Crystal	Case	Method	Remark	Adsorption energy (negative if bound) [eV]
hexafluorobutadiene adsorbed on a free monolayer of MoS2	coverage 0.72 per nm², intact	RPBE-D3//r2SCAN+rVV10	not checked against measurements	-0.34
GaMe3 adsorbed on hydroxylated monoclinic HfO2(001), with 7.6 bridging OH per nm²	coverage 0.95 per nm², intact	RPBE-D3//r2SCAN+rVV10	not checked against measurements	-0.83